Simulation summary

When a Zn atom (with a share of the trapped electrons; neighbours O at 1.90 and 1.94 Å; nearest metal Ga at 2.42 Å; 1.59 Å from the defect) at an O vacancy (charge 0; the missing O was bonded to 1 Ga and 3 Zn; nearest metals Zn at 1.6 Å, Ga at 1.6 Å, Zn at 2.4 Å, Zn at 2.4 Å and Ga at 3.2 Å) in non-crystalline Ga-Zn oxide of metal composition Ga:Zn = 1:5 is calculated with r2SCAN (remark: a learned potential made the glass), the s-electron gain inside the atomic sphere vs. the same atom with no defect is 0.07.
We ran LDA on Tm-doped polar orthorhombic HfO2 (Pca2₁) with Tm on 12.5% of cation sites and charge-compensating vacancies on 3.12% of O sites (zero stress, single Hf28Tm4O62 SQS, homogeneous polarization switching via Pbcm, O ions crossing the cation planes) (remark: the same calculation in r2SCAN+rVV10 missed its lab check; real films switch at far lower fields) and found that its intrinsic Ec from the steepest slope of the path (forward) is 26.0 MV/cm and its theoretical intrinsic coercivity from the steepest slope of the polarization-reversal path, backward is 29.6 MV/cm.
We ran r2SCAN on Si on In's site next to interstitial H in zinc-blende InP (space group F-43m) (charge 0, C3v symmetry, atom: the defect's H, with 1 Si as neighbours) and found that its on-site force constant along the stiffest axis (all other atoms fixed) is 13.2 eV/Å², its self-force constant along the middle principal axis with the rest of the lattice frozen is 2.94 eV/Å², its self-force constant along the softest principal axis with the rest of the lattice frozen is 2.94 eV/Å² and its harmonic ZPE(H) − ZPE(D) is 66 meV.
When Ni(tmeda) adsorbed on Si-terminated NiSi2(111) precovered with 15.6 Ni per nm² (1.15 nm² cell, tmeda: tetramethylethylenediamine) is calculated with r2SCAN+rVV10//rev-vdW-DF2 (remark: the same calculation in rev-vdW-DF2 missed its lab check on clean surfaces), the formation energy taking Ni(s), CH4(g), NH3(g) and H2(g) as the reference states is 4.68 eV and the adsorption energy penalty vs. the clean surface (positive = weaker binding) is 0.30 eV.